Compound	Symmetry	Case	Theory	Work function [eV]	lab value
tetragonal Fe3Ir	No. 123	(211)-oriented surface	r2SCAN	4.45	-
tetragonal lanthanum platinum borocarbide (LaPt2B2C)	No. 139	(110)-oriented surface	r2SCAN	3.99	-
orthorhombic Sc3AgS	No. 62	(101)-oriented surface	r2SCAN	3.32	-
monoclinic barium superoxide (Ba(O2)2)	No. 15	(100)-oriented surface	r²SCAN+rVV10	4.58	-
hexagonal V4SiN3	No. 194	(10-10)-oriented surface	PBEsol	3.93	-
rhombohedral Zr3TiN4	No. 166	(01-15)-oriented surface	PBEsol	2.75	-
monoclinic Hg8In	No. 12	(010)-oriented surface	r²SCAN+rVV10	4.31	-
hexagonal Sc3N2S	No. 194	(10-10)-oriented surface	r²SCAN+rVV10	2.86	-
rhombohedral VFe6Ge	No. 166	(01-15)-oriented surface	r2SCAN	4.16	-
orthorhombic Sc3AuO	No. 74	(130)-oriented surface	r2SCAN	3.10	-
orthorhombic Ag3Sb	No. 59	(012)-oriented surface	r2SCAN	4.24	-
tetragonal PbTe2	No. 140	(112)-oriented surface	r2SCAN	4.29	-
monoclinic Ba3LaO4	No. 12	(11-1)-oriented surface	r²SCAN+rVV10	2.37	-
rhombohedral Ni2Bi3	No. 167	(0001)-oriented surface, no spin	r2SCAN	4.16	-
cubic Sc2InAl	No. 225	(310)-oriented surface	r2SCAN	3.64	-
hexagonal ZrTi2N	No. 194	(10-10)-oriented surface	r2SCAN	3.75	-
tetragonal CrPd2Cu	No. 123	(111)-oriented surface	r2SCAN	4.70	-
orthorhombic Fe7Ni5	No. 65	(010)-oriented surface	r2SCAN	4.42	-
Cu5In	P-62m	(10-12) surface	r2SCAN	4.41	-
double hexagonal close-packed praseodymium	-	(10-11)-oriented surface	r2SCAN	2.99	Pr (P63/mmc): work function = 2.7 eV (value at 0 K)
orthorhombic TiTa6W5	No. 71	(123)-oriented surface	r2SCAN	4.82	-
Hf3AlO	Cmcm	(130) surface	PBEsol	3.95	-
monoclinic ScTiN2	No. 12	(31-1)-oriented surface	r2SCAN	2.39	-
Mg2Ni2Sn	P-3m1	(01-11) surface, no spin	r²SCAN+rVV10	3.78	-